{"compound": "NiFeNbO4F2", "space_group": "Pm", "method": "r²SCAN+U", "volume per atom [A^3/atom]": 11}
{"compound": "Co3Ge3Zr", "space_group": "Pnma, no. 62", "method": "r2SCAN", "volume per atom [A^3/atom]": 14}
{"compound": "Li2NbO6Ru", "space_group": "R-3, no. 148", "method": "r2SCAN", "volume per atom [A^3/atom]": 11}
{"compound": "Pd2C", "space_group": "C2/m", "method": "r2SCAN", "volume per atom [A^3/atom]": 13}